r2SCAN gives a ZrNiSi(112) slab [Pnma] (no spin) a surface energy of 2.2 J/m2. r2SCAN predicts that Ni$_{7}$ZnP$_{2}$ [I4/mmm] has a bulk modulus of 199 GPa. r²SCAN+rVV10 gives Sc$_{4}$HgS$_{2}$ [Cmcm] a net magnetic moment of 0.0 μB/atom. r2SCAN gives Nb12AlSn3 [Pmmm] a density of 8.47 g/cm³, an energy above competing phases of 11 meV/atom, a cohesive energy of 5.86 eV/atom and a states at Fermi level of 1.43 per eV per atom.